DFT results

crystal	case	theory	remark	transition-state energy relative to the gas-phase reactant [eV]
reaction Cu(hfac)2* → Cu(hfac)* + hfac* on Al-terminated θ-CuAl2(001) precovered with 15.9 Al per nm²	1.83 nm² cell, hfac: hexafluoroacetylacetonate	optB88-vdW//rev-vdW-DF2	the same calculation in rev-vdW-DF2 missed its lab check on clean surfaces' barriers	-4.94